Calculated properties

r²SCAN on r²SCAN+rVV10 geometries predicts that a surface Ir atom (bonded to H and 9 Ir; 1.2 Å below the adsorbate-free surface's top heavy atom; one of 2 alike) beside reacted GeH4 (split into GeH2 (on Ir) and 2 × H (on Ir)) on Ir(111)-(2×2)-O (θ = 1/4, fcc sites) (coverage = 0.98/nm2) (remark: other products may be lower) has a Bader charge of Ir (ground state) of -0.01 e and a Bader charge of Ir (with the core hole, counting its charge) of -0.20 e.